Simulation summary

Crystal; Case; Method; Remark; Quadrupole coupling C_Q of ⁶⁷Zn [MHz]
a-InZnO (In:Zn = 1:2); "Zn atom (bonded to 5 O; to 4 O without the defect; 3.19 Å from the defect) at an O vacancy (charge +2; the missing O was bonded to 2 In and 2 Zn; nearest metals Zn at 1.7 Å, In at 2.2 Å, In at 2.3 Å, Zn at 2.9 Å and Zn at 3.2 Å)"; HSE06 on r²SCAN geometries; "such values missed their lab check; a learned potential made the glass; the sign means little, as η is near 1"; -14.3